DFT results

r²SCAN molecular dynamics predicts that the recoil ejection of Cl from the surface of Cl-for-OH exchanged (0.7 nm⁻²) reconstructed amorphous SiO<sub>2</sub> with OH (single trajectory, Cl bonded to 1 surface Si atom and 0.81 Å lower than the highest atom, given 6.207 eV of kinetic energy along the outward normal, 1.45 nm² supercell, T = 0 K) (remark: a learned potential made the glass) has a force pulling the Cl back (at 10.3 fs) of 3.16 eV/Å, a force pulling the Cl back (at 19.3 fs) of 3.12 eV/Å, a force pulling the Cl back (at 32.8 fs) of 2.61 eV/Å, a force pulling the Cl back (at 49.3 fs) of 1.43 eV/Å, a force pulling the Cl back (at 73.3 fs) of 0.68 eV/Å and a force pulling the Cl back (at 104.8 fs) of 0.26 eV/Å.